{"formula": "3C-carborundum", "sg": "F4̄3m", "case": "Nb_Si, 1×10²⁰ cm⁻³ of defects in the +1 charge state, neglecting phonon-carrier scattering", "xc": "r2SCAN + T-matrix and Boltzmann transport", "remark": "this method missed its lab check on dopants that give free carriers; the defect's scattering is probably a little low; may not be converged in the phonon mesh", "phonon thermal conductivity kph at room temperature for a Casimir length of 20 nm [W m⁻¹ K⁻¹]": 29.6, "phonon thermal conductivity kph at room temperature for a Casimir length of 100 nm [W m⁻¹ K⁻¹]": 62.8, "phonon thermal conductivity kph at room temperature for a Casimir length of 1000 nm [W m⁻¹ K⁻¹]": 100}
{"formula": "amorphous In-Ga-Zn oxide (In:Ga:Zn = 1:3:6)", "case": "O atom (neighbours Ga at 1.82 Å (which has 4 O), Ga at 1.88 Å (3 O), Zn at 1.94 Å (4 O); 2.79 Å from the defect) at an O vacancy holding one H (charge +1; as H on metal; the missing O was bonded to 2 Ga and 2 Zn; nearest metals Ga at 1.8 Å, Ga at 2.3 Å, Zn at 2.3 Å, Zn at 2.5 Å and Zn at 3.2 Å)", "xc": "r2SCAN ΔSCF", "remark": "not checked against measurements; a learned potential made the glass; without the cell's charged background, about 0.2 eV higher per unit of positive charge", "O 1s BE shift vs. mean O BE of the defect-free film [eV]": 0.47}
{"formula": "polar dissociation of an isolated SnF₂(NH₂)₂ molecule to SnF(NH₂)₂⁺ and F⁻ by electron impact", "xc": "ωB97M-V//ωB97X-D3(BJ)", "remark": "not checked against measurements", "thermodynamic energy threshold E_thr at 0 K [eV]": 9.10}
{"formula": "amorphous In-Ga oxide (In:Ga = 3:1)", "case": "O atom (bonded to 2 In and 1 Ga; to 3 In and 1 Ga without the defect; 2.48 Å from the defect) at an O vacancy (charge +2; the missing O was bonded to 4 In; nearest metals In at 2.0 Å, In at 2.2 Å, In at 2.3 Å, In at 3.0 Å and Ga at 3.2 Å)", "xc": "LAK on r2SCAN geometries", "remark": "such values missed their lab check; a learned potential made the glass", "¹⁷O NMR quadrupolar coupling parameter C_Q [MHz]": 3.61}
{"formula": "gaseous RhCl⁺", "case": "cation of: rhodium monochloride", "xc": "ωB97M-V//ωB97X-D3(BJ)", "spin multiplicity of the ground state": 4}
{"formula": "β-Si3N4(0001) with 6.0 NH2 and 6.0 NH per nm²", "case": "surface Si atom (bonded to 3 N, and to F of the adsorbate; 1.5 Å below the adsorbate-free surface's top heavy atom) beside reacted MoF6 (split into F5H2MoN (with NH2 from the slab, with no bond to the surface) and F (on Si)), coverage 0.67 per nm²", "xc": "HSE06 ΔSCF on r2SCAN+rVV10 geometries", "remark": "its lab check passed, but had no case like this; other products may be lower", "Si 2p3/2 BE (vs. E_vac of the adsorbate-free surface, one-point calibration to experiment) [eV]": 105.32, "Si 2p3/2 core-level shift with respect to the substrate line [eV]": 0.64}
{"formula": "rock-salt LuS", "sg": "Fm-3m", "case": "r2SCAN structure", "xc": "r2SCAN + spin-orbit coupling + Boltzmann transport with a constant relaxation time", "remark": "the same calculation in r2SCAN missed its lab check on Hall coefficients for a constant mean free path", "ordinary Hall effect (OHE) coefficient at 295 K (weak field, negative for electrons) [×10⁻¹⁰ m³/C]": -1.95}
{"formula": "reaction Ru(EtCp)(dmpd)* → Ru(EtCp)* + dmpd* on Ru(0001) precovered with 5.0 O per nm²", "case": "1.59 nm² cell, dmpd: 2,4-dimethylpentadienyl", "xc": "harmonic transition-state theory on RPBE//rev-vdW-DF2", "remark": "the barrier may be too high, as the path starts above the reactants' lowest state; the path may rise further; only an estimate, as no saddle converged; may be too fast, as any rise to the separated fragments isn't counted", "log10 of the reactive sticking coefficient at 300 °C, neglecting site blocking by the layer": -32.7}
{"formula": "a (101) superlattice of rutile TiO2 and SiO2", "case": "1 and 1 cation planes in turn, stress-free, space group P21, the ideal rutile cell's axes", "xc": "LDA", "remark": "the same calculation in r2SCAN+rVV10 missed its lab check; the cell is polar, so this may be a frozen ferroelectric's response; undoped rutile TiO2 comes out much too soft", "soft phonon frequency for polarization along a [cm⁻¹]": 119, "soft-mode frequency ωs in the b direction [cm⁻¹]": 108, "soft-mode wavenumber along c [cm⁻¹]": 211, "relative contribution of the soft mode to the lattice dielectric constant along a": 0.76, "soft-mode fraction of the ionic dielectric tensor component ε_ion,bb": 0.66, "relative weight of the soft mode in the phonon part of the permittivity (E ∥ c)": 0.40}
{"formula": "Al(CH₃)₃(a) → Al(CH₃)₂(a) + CH₃(a) on fluorine-precovered molybdenum (110) at 7.1 F nm⁻²", "case": "in-plane cell area 1.12 nm²", "xc": "RPBE//rev-vdW-DF2", "remark": "the layer rearranges into a higher form than its reference, and a lower one may exist; no saddle, as the path falls straight to the products; the reactant is unbound in this method, so this means little", "E_max(proposed path) − E(adsorbed reactant) [eV]": 0.07}
{"formula": "Al₃Ta (tantalum trialuminide)", "sg": "I4/mmm", "case": "(001) slab, outer planes as cut: AlTa/Al2/AlTa/Al2 at depths of 0.0/2.1/4.3/6.4 Å, axes: 3.8 × 3.8 × 8.6 Å", "xc": "r2SCAN+rVV10//rev-vdW-DF2", "remark": "not checked against measurements", "vacuum work function [eV]": 4.52, "observed": "Al3Ta (phase not stated): work function 3 eV (1500 K, approximate)"}
{"formula": "reaction Rh(Me-amd)(CO)* → Rh(Me-amd)* + CO* on Al/Rh-terminated RhAl(110)", "case": "Me-amd: N,N'-dimethylacetamidinate", "xc": "RPBE//rev-vdW-DF2", "ETS − EIS, with the adsorbed reactant as initial state [eV]": 0.83}